Calculated properties

At the DFT (PBEsol) level, ordered PbSe0.5S0.25Te0.25 (No. 65) (remark: doubtful: the cell and its end members may not have kept one structure) shows an energy of mixing from Pb4Se3Te and Pb4S3Te in the Cmmm structure of -8.235 meV/atom.